formula	space group	functional	remark	energy of formation [eV/atom]
Ba3Be3AsP2H3	R3, No. 146	vdW-DF-cx	doubtful: it includes the strain energy of another functional's geometry	-0.8
Sr2SiGeH12	R-3m, No. 166	PBEsol+D3	-	-0.3
Gd2Ge2O7	C2/m	SCAN+rVV10	doubtful: it includes the strain energy of another functional's geometry	-2.8
Ba3SiO5	P-43m	r²SCAN+D3(BJ)	-	-3.1